Crystal & Space group & Functional & Lowest zone-centre optic mode frequency (negative when imaginary) [cm^-1] \\
\hline
ordered Cd₀.₂₅Hg₀.₇₅S₀.₇₅Te₀.₂₅ & P3m1 & PET-OMAD-S (machine-learned potential) & 17.02 \\